{"formula": "Hf4GeSi", "sg": "I422", "xc": "r2SCAN", "theoretical band gap [eV]": 0.00}
{"formula": "tetragonal zircon BiVO4", "sg": "I41/amd", "case": "+1.6% uniaxial strain along [100], other dimensions held", "xc": "MACE-MPA-0 (machine-learned potential)", "lowest optical phonon frequency at Γ (imaginary shown as negative) [cm⁻¹]": 48.87}